Computed values

arsenopyrite (iron sulfarsenide) by r²SCAN => shortest Fe–X distance (X in the first shell) 2.178 angstrom, longest Fe–X distance (X = first-shell neighbor) 2.673 angstrom
Fe2BiSbO8 (space group Immm), +1.6% uniaxial strain along [100] by HSE06 (remark: doubtful: two programs disagree under PBEsol) => shortest Fe–X distance (X in the first shell) 2.020 angstrom